Titanium on the zinc site (Ti(Zn)) in zinc gallate spinel (1/4 substitution) was studied in BEEF-vdW (remark: doubtful: the moment doesn't fit the electron count, so bands are partly filled on this k-mesh), where its cell spin magnetic moment equals 1.707 Bohr magnetons and its maximum atom-resolved spin moment equals 1.374 Bohr magnetons.

Cd3B2O6 [P-1] was studied in HSE06, where its calculated width of the largest electronic gap close to EF equals 3.329 eV and its calculated energy gap between occupied and unoccupied states equals 3.329 eV.

The (100) surface of MgRuGa [Amm2] (6.3 Å film) was studied in PBEsol, where its surface energy equals 1.48 J/m^2.

Within r2SCAN+rVV10, gallium on the germanium site (Ga(Ge)) in ZnAg2GeTe4 [No. 82] (1/4 substitution) is found to have a substitution energy E_sub of -0.57 eV.

Within mBEEF, Cd substituting for Bi (site 2 of 3) in nevskite (BiSe) [P-3m1] (1 in 18) (remark: doubtful: the moment doesn't fit the electron count, so bands are partly filled on this k-mesh) is found to have a cell spin magnetic moment of 0.532 Bohr magnetons and a maximum atom-resolved spin moment of 0.042 Bohr magnetons.

The (10-10) surface plane of Au2YMg [No. 194] (thickness t = 4.0 Å) was studied in r2SCAN+SOC, where its average DOS within approximately ±0.2 eV of the Fermi level equals 0.633 states/eV per atom.

When PtSe2 (1T, P-3m1) is measured, the band gap is 0.62 eV (film, bilayer, scanning tunneling spectroscopy). Within HSE06, Bi substituting for Pt in PtSe2 [R-3m] (1 in 8) is found to have a calculated width of the largest electronic gap close to EF of 0.294 eV and a calculated energy gap between occupied and unoccupied states of 0.000 eV.

Measurements on Mo (Im-3m) find a mean surface energy of 1.96 J/m² (solid at melting point). Within PET-MAD-S 1.6 (machine-learned potential), the (001) surface of Mo [Pm-3n] (3.1 Å film) is found to have a surface energy of 3.07 J/m^2.

The (010) surface plane of Al4Cu3Ag2Ti [No. 8] (thickness t = 6.2 Å) was studied in r2SCAN+D3(BJ)-ATM, where its average DOS within approximately ±0.2 eV of the Fermi level equals 0.442 states/eV per atom.

Ag2B2SSe3 [No. 1] was studied in TPSS (remark: doubtful: it includes the strain energy of another functional's geometry), where its heat of formation equals -0.07 eV atom⁻¹.

The (001) surface plane of InRuO4 [No. 13] (thickness t = 10.4 Å) was studied in HSE06 (remark: not the ground state), where its electron affinity (EA) equals 5.05 eV.

Within r2SCAN, a neutral tin-on-palladium antisite (Sn(Pd)) (site 2 of 2) in SnPd3 [No. 139] (32 atoms/cell) is found to have an average DOS within approximately ±0.4 eV of the Fermi level of 0.402 states/eV per atom.

An ultrathin sheet of InTl5S4 [No. 12] (2 monolayers) was studied in HLE17, where its calculated Eg (direct) equals 1.552 eV.

The (001) surface plane of VBa2O4 [No. 139] (thickness t = 19.9 Å) was studied in r2SCAN, where its electron affinity (EA) equals 0.87 eV.

CuCa2N2 [No. 139] was studied in HISS, where its average DOS within approximately ±0.4 eV of the Fermi level equals 0.512 states/eV per atom.

Within MS-B86bl, the (001) surface plane of In2Hf [No. 141] (thickness t = 13.4 Å) is found to have an average DOS within approximately ±0.2 eV of the Fermi level of 0.414 states/eV per atom.